First-principles data

[GGA-PBEsol] SrTiF6 (space group R-3m): elastic modulus C33 = 120.0 GPa, elastic modulus C44 = 18.39 GPa, Hill-averaged Poisson ratio = 0.386, polycrystalline P-wave velocity = 4.558 km/s, isotropic aggregate V_S = 1.966 km/s, Debye temperature (elastic) = 282.3 K
[GGA-PBEsol] Cs4KCuO2S (space group P4/mmm): elastic modulus C33 = 55.71 GPa, elastic modulus C44 = 4.66 GPa, Hill-averaged Poisson ratio = 0.343, polycrystalline P-wave velocity = 2.941 km/s, isotropic aggregate V_S = 1.439 km/s, Debye temperature (elastic) = 150.5 K
[HSE06] RbScSSe (space group R3m): elastic modulus C33 = 91.31 GPa, elastic modulus C44 = 28.21 GPa, Hill-averaged Poisson ratio = 0.241, polycrystalline P-wave velocity = 4.713 km/s, isotropic aggregate V_S = 2.752 km/s, Debye temperature (elastic) = 307.0 K
[HSE06] Ba4SbO6 (space group R-3c): elastic modulus C33 = 138.5 GPa, elastic modulus C44 = 25.09 GPa, Hill-averaged Poisson ratio = 0.298, polycrystalline P-wave velocity = 4.216 km/s, isotropic aggregate V_S = 2.263 km/s, Debye temperature (elastic) = 283.9 K
[GGA-PBEsol] rutile GeO2 (space group P42/mnm): elastic modulus C33 = 533.4 GPa, elastic modulus C44 = 142.2 GPa, Hill-averaged Poisson ratio = 0.258, polycrystalline P-wave velocity = 8.153 km/s, isotropic aggregate V_S = 4.659 km/s, Debye temperature (elastic) = 729.7 K; vs observed: C33 = 599.4 GPa (rutile structure, 298 K), C44 = 161.5 GPa (rutile structure, 298 K), Poisson's ratio = 0.26 (tetragonal), longitudinal speed of sound = 8.56 km/s (rutile, 298 K), transverse speed of sound = 4.9 km/s (rutile, 298 K), Debye temperature = 773.3 K (rutile, 293 K, from elastic constants, Hill average of single-crystal elastic constants, ultrasonic pulse)
[r²SCAN] Sc3Au4 (space group I4/mmm): elastic modulus C33 = 162.4 GPa, elastic modulus C44 = 46.30 GPa, Hill-averaged Poisson ratio = 0.323, polycrystalline P-wave velocity = 3.788 km/s, isotropic aggregate V_S = 1.938 km/s, Debye temperature (elastic) = 240.5 K
[r²SCAN] HfZrN2O (space group I4mm): elastic modulus C33 = 282.2 GPa, elastic modulus C44 = 20.00 GPa, Hill-averaged Poisson ratio = 0.380, polycrystalline P-wave velocity = 6.109 km/s, isotropic aggregate V_S = 2.685 km/s, Debye temperature (elastic) = 347.8 K
[HSE06] La2PtNi3 (space group R-3m): elastic modulus C33 = 162.9 GPa, elastic modulus C44 = 32.68 GPa, Hill-averaged Poisson ratio = 0.364, polycrystalline P-wave velocity = 3.965 km/s, isotropic aggregate V_S = 1.831 km/s, Debye temperature (elastic) = 237.3 K